1. CHCHCH(a) → C2H2(a) + CH(a), RhAl(110), Al/Rh termination: rev-vdW-DF2 (remark: not checked against measurements) ΔE of reaction with adsorbates at infinite separation 0.15 eV
2. TiN(100) (clean surface), reaction MoO2Cl2 → MoO2Cl* + Cl* at a full inhibitor layer of butylamine (bound by BuNH2 → C4H10N* + ½ H2; 5.6 per nm²), 1.78 nm² surface unit cell: optB88-vdW//r2SCAN+rVV10 (remark: not checked against measurements; the inhibitors move aside, over an unknown barrier) adsorbed-product state energy with respect to the isolated reactants -3.30 eV
3. reaction Ru(C6H6)* → Ru(cyclo[CCHCHCHCHCH])* + H* on Ru(10-11): rev-vdW-DF2 (remark: this method puts whole depositions too far uphill) ΔE of reaction with adsorbates at infinite separation -0.31 eV
4. CCHCHCHCC + O → CCCHCHCC + OH reaction with all species adsorbed on Mo(111): r2SCAN+rVV10//rev-vdW-DF2 (remark: not checked against measurements) ΔE of reaction with adsorbates at infinite separation 0.04 eV
5. amorphous HfO2 film surface with an areal OH density of 6.7/nm², reaction Si(nBu)(OH)3 → Si(nBu)(OH)2* + OH* (Si(nBu)(OH)3 = butyltrihydroxysilane), 1.19 nm² surface unit cell: rev-vdW-DF2//r2SCAN+rVV10 (remark: not checked against measurements; one patch of a glass that a learned potential made; other bonds change too) adsorbed-product state energy with respect to the isolated reactants -0.92 eV
6. the reaction CH3CH* → CH2CH* + H* on Si-terminated hexagonal MoSi2(10-11): optB88-vdW//rev-vdW-DF2 (remark: not checked against measurements) ΔE of reaction with adsorbates at infinite separation 0.09 eV
7. NH2/NH-terminated amorphous Si3N4 (4.3 NH2/nm², 4.3 NH/nm²), reaction N-H* + Mo(cht)(CO)3 → N-Mo(CO)3(cht·H)* (Mo(cht)(CO)3 = tricarbonyl(cycloheptatriene)molybdenum), 1.16 nm² surface unit cell: optB88-vdW//r2SCAN+rVV10 (remark: not checked against measurements; its edge-sharing tetrahedra may be unusually reactive; one patch of a glass that a learned potential made; the slab has a lower form) adsorbed-product state energy with respect to the isolated reactants 0.13 eV
8. clean W(110), reaction [S]* + HfCp2Me2 → Me* + [S]Hf(C5H5)2Me* (HfCp2Me2 = bis(cyclopentadienyl)dimethylhafnium) at a full inhibitor layer of butanethiol (bound by BuSH → C4H9* + S* + ½ H2; 2.7 per nm²), 1.48 nm² surface unit cell: rev-vdW-DF2//r2SCAN+rVV10 (remark: not checked against measurements) adsorbed-product state energy with respect to the isolated reactants 0.74 eV
9. methylated a-SiO2 representing SiOCH, with surface densities of 2.8 nm⁻² for Si-CH3 and 1.4 nm⁻² for OH, reaction O-H* + WF6 → O-WF5* + HF, 1.45 nm² surface unit cell: r2SCAN+rVV10 (remark: not checked against measurements; one patch of a glass that a learned potential made; the slab may have a lower form) adsorbed-product state energy with respect to the isolated reactants -0.35 eV, energy of the separated products relative to the separated reactants -0.18 eV, product desorption energy 0.17 eV
10. the reaction Si2Cl6* → SiCl2SiCl3* + Cl* on Si-terminated C54-TiSi2(111): RPBE//rev-vdW-DF2 (remark: not checked against measurements) ΔE of reaction with adsorbates at infinite separation -0.32 eV
11. NH2 + O → NH + OH reaction with all species adsorbed on Rh(211): r2SCAN+rVV10//rev-vdW-DF2 (remark: not checked against measurements; the slab's lower magnetic state isn't used) ΔE of reaction with adsorbates at infinite separation 0.01 eV
12. surface decomposition of CH3CCHC(CH3)O* to CH3CCHCCH3* + O* on the Al termination of θ-CuAl2(001): RPBE//rev-vdW-DF2 (remark: not checked against measurements) ΔE of reaction with adsorbates at infinite separation -1.22 eV
13. CH3CH(CH3)NC(CH3)N + O → CH3C(CH3)NC(CH3)N + OH reaction with all species adsorbed on Cu(111): optB88-vdW//rev-vdW-DF2 (remark: not checked against measurements) ΔE of reaction with adsorbates at infinite separation -0.12 eV
14. acac* + O* → CH3C(O)CC(CH3)O* + OH* on the Ir(111) surface, acac: acetylacetonate: RPBE//rev-vdW-DF2 (remark: not checked against measurements) ΔE of reaction with adsorbates at infinite separation -0.26 eV